First-principles data

With DFT-r2SCAN, we obtain for Y2AgIn8 (P4/mmm) a L* of 87, an a* of 1, a b* of 2 and a CIE 1976 a,b chroma of 2. Calculations on AgCu3Co4O12 (Im-3, No. 204) with r²SCAN+U yield an imaginary dielectric function ε_2 (interband only) at 3 eV of 9.7 and an imaginary dielectric function ε_2 (interband only) at 5 eV of 5.7. Calculations on NbSnBi (Fddd, No. 70) with DFT-r2SCAN yield an absorptive part ε_2 of the interband dielectric function averaged from 800 to 2500 nm of 35. With DFT-r2SCAN, we obtain for DyNi4As2 (P4_2/mnm, No. 136) an optical absorption per unit volume of a small spherical particle in water between 400 and 700 nm of 21 μm²/μm³ and an optical absorption per unit volume of a small spherical particle in water between 700 and 1350 nm of 6.6 μm²/μm³. With r²SCAN+U, we obtain for Ni3V(PO4)4 (Pm) a mean Bader charge on nickel atoms of 1.48 e, a mean Bader charge on vanadium atoms of 2.39 e, a mean Bader charge on phosphorus atoms of 3.86 e and a mean Bader charge on oxygen atoms of -1.39 e. Calculations on CaScAgAu (F-43m) with DFT-r2SCAN yield a DOS at the Fermi level (SOC included) of 0.61 per eV per atom. Calculations on SrAuAl3 (I4mm, No. 107) with DFT-r2SCAN yield a density of electronic states at ε_F of 0.35 per eV per atom. With DFT-r2SCAN, we obtain for Zr2Ni2Bi (P4/mbm, No. 127) a R at λ = 450 nm of 56 %, a R at λ = 550 nm of 54 %, a R at λ = 633 nm of 54 % and a R at λ = 650 nm of 55 %.